DFT results

When an SnS-type monolayer of SnSiSe2 (Si and Se above, Sn and Se below) (in a form with the polar displacement along the diagonal, on its own relaxed lattice) is calculated with r²SCAN (remark: not checked against measurements; the gap closes away from the polar form, so it's sensitive to the k-mesh), the total-energy difference E − E(polar) is 131.35 meV per 4-atom cell.

We ran r2SCAN+rVV10 on an SnS-type monolayer of PbGeSe2 (Ge and Se above, Pb and Se below) (lowest form kept from a search in a 2×2 cell, on the polar form's lattice, space group P1) (remark: not checked against measurements; only roughly relaxed, and may have returned to the polar or another known form) and found that its total-energy difference E − E(polar) is -12.00 meV per 4-atom cell, its magnitude of the dipole potential step across it is 1.12 V and its geometric thickness (between the outermost planes of atomic centers) is 2.80 angstrom.

We ran r²SCAN on a SnS-type SnSiSeTe monolayer in which Si and Se sit on the upper side and Sn and Te on the lower side (with the ferroelectric distortion removed, ferroelectric-phase lattice kept) (remark: not checked against measurements; the gap closes away from the polar form, so it's sensitive to the k-mesh) and found that its total-energy difference E − E(polar) is 1052.34 meV per 4-atom cell.

When a SnS-type SiGeSeTe monolayer in which Si and Te sit on the upper side and Ge and Se on the lower side (diagonally polarized form, fully relaxed) is calculated with PBEsol (remark: not checked against measurements; the gap closes, so it's sensitive to the k-mesh), the total-energy difference E − E(polar) is 7.67 meV per 4-atom cell.

When a monolayer of SnS-type Sn2STe whose upper sublayer holds Sn and S and whose lower sublayer holds Sn and Te (second-lowest form kept from a search in a 2×2 cell, on the polar form's lattice, space group Cmm2) is calculated with r2SCAN+rVV10 (remark: not checked against measurements; the gap closes away from the polar form, so it's sensitive to the k-mesh; only roughly relaxed, and may have returned to the polar or another known form), the total-energy difference E − E(polar) is 31.00 meV per 4-atom cell.

We ran LDA on a single-layer SnS sheet with the SnS-type lattice (at -2% biaxial strain, in a form that is relaxed from a start with the two planes slid opposite ways, and the metals close together between the chalcogens, on the polar form's lattice) (remark: not checked against measurements; the gap closes, so it's sensitive to the k-mesh; it has no polar well) and found that its total-energy difference E − E(polar) is 521.20 meV per 4-atom cell.

When an SnS-type monolayer of SnGeSeTe (Ge and Te above, Sn and Se below) (in a form with the polar displacement turned along the zigzag axis, on the polar form's lattice) is calculated with r²SCAN (remark: not checked against measurements), the total-energy difference E − E(polar) is 157.74 meV per 4-atom cell.

We ran r²SCAN on single layer PbSnTe2 of SnS type (upper: Sn and Te, lower: Pb and Te) (off-centring reoriented along the zigzag axis, fixed polar-form cell) (remark: not checked against measurements) and found that its total-energy difference E − E(polar) is 8.15 meV per 4-atom cell.

When a monolayer of SnS-type Pb2STe whose upper sublayer holds Pb and S and whose lower sublayer holds Pb and Te (with the ferroelectric distortion removed, ferroelectric-phase lattice kept) is calculated with LDA (remark: not checked against measurements), the total-energy difference E − E(polar) is 37.12 meV per 4-atom cell.

We ran PBEsol on a monolayer of SnS-type Si2SSe whose upper sublayer holds Si and S and whose lower sublayer holds Si and Se (paraelectric phase, fully relaxed) (remark: not checked against measurements; the gap closes away from the polar form, so it's sensitive to the k-mesh; the gap closes, so it's sensitive to the k-mesh) and found that its total-energy difference E − E(polar) is 79.00 meV per 4-atom cell.

We ran r²SCAN on an SnS-type monolayer of SnSiTe2 (Si and Te above, Sn and Te below) (in a form with the polar displacement turned along the zigzag axis, on the polar form's lattice) (remark: not checked against measurements; the gap closes away from the polar form, so it's sensitive to the k-mesh) and found that its total-energy difference E − E(polar) is 339.83 meV per 4-atom cell.